Simulation summary

Formula & Case & Method & Remark & Result \\
\hline
Y(MeCp)3 adsorbed on α-cristobalite SiO2(101) with 4.9 single silanols per nm² & coverage 0.61 per nm², intact & r2SCAN+rVV10 & - & deformation energy of the surface 0.31 eV; deformation energy of the adsorbate 0.19 eV; interaction energy of the deformed adsorbate and surface -1.99 eV; nonlocal dispersion term of the adsorption energy -0.62 eV \\
OH adsorption complex on clean Cu(111) & coverage 1.14 per nm², intact & r2SCAN+rVV10 & - & deformation energy of the surface 0.14 eV; deformation energy of the adsorbate 0.01 eV; interaction energy of the deformed adsorbate and surface -3.36 eV; nonlocal dispersion term of the adsorption energy -0.13 eV; zero-point energy change on adsorption 0.12 eV; highest harmonic wavenumber of the adsorbate 3796 cm-1 \\
ZrCp(NMe2)3 adsorbed on bare W(110) & coverage 0.88 per nm², intact & r2SCAN+rVV10 & - & deformation energy of the surface 0.57 eV; deformation energy of the adsorbate 1.88 eV; interaction energy of the deformed adsorbate and surface -6.27 eV; nonlocal dispersion term of the adsorption energy -1.49 eV \\
atomic H adsorbed on fluorinated monoclinic HfO2(-111), with 18.3 F per nm² & coverage 0.76 per nm² & r2SCAN+rVV10 & the surface is metastable, as it has a lower form; a bond of the surface opens & deformation energy of the surface 2.32 eV; interaction energy of the deformed adsorbate and surface -2.98 eV; nonlocal dispersion term of the adsorption energy -0.03 eV; zero-point energy change on adsorption 0.27 eV; highest harmonic wavenumber of the adsorbate 2228 cm-1 \\